DFT results

tetragonal MnNi2Pd (P4/mmm, #123)
functional: PET-OMat-S (machine-learned potential)
formation energy per atom: -0.13 eV per atom

rhombohedral BiRbSe2 (R-3m, #166)
functional: GGA-PBEsol
average electron effective mass: 0.17 m_0

monoclinic HgO4W (C2/c, #15)
functional: r2SCANh
calculated bandgap: 3.51 eV

LaWO4 (Cmmm)
functional: GGA-PBEsol
formation energy per atom: -2.54 eV per atom